First-principles data

hybrid DFT (HSE06) predicts that chalcopyrite GeMgP₂ (+2.25% shear, axes [100] and [001]) (remark: without LO-TO splitting) has a highest-frequency Γ mode without LO–TO splitting of 393 cm-1.

SevenNet-0 (machine-learned potential) gives HfPdTiZr [P4mm] (remark: without LO-TO splitting) a highest-frequency Γ mode without LO–TO splitting of 183 cm-1.

r2SCAN+rVV10 gives AgInTe₂ [I-42d] (+2.25% strain along [110], no Poisson relaxation) an E_strained − E_unstrained of 3.428 meV per atom and a tension-positive uniaxial stress of 1.439 GPa.

r2SCAN-L gives Au5Si [P-62m] a mean atomic volume of 17.8 Å³/atom.

PET-OMat-S (machine-learned potential) predicts that V5Ni [P2/m] has a minimum optical phonon frequency ω_min at the Γ point (imaginary modes negative) of 143.9 cm-1.

DFT (r2SCAN) predicts that Al₃CuPd₄ [P4/mmm] has a phonon-limited basal-plane resistivity at 300 K of 7.392 micro-ohm cm, a ρph(300 K) along c of 8.299 micro-ohm cm, an e-ph coupling constant of 0.330 and a conduction-electron mean free path at 300 K of 15.76 nm.

PET-MAD-S 1.6 (machine-learned potential) predicts that CdHgSTe [R3m] has an incompressibility of 43 GPa.

hybrid DFT (HSE06) gives Hf2W2CN2 [Imm2] an E_f of -0.63 eV atom⁻¹.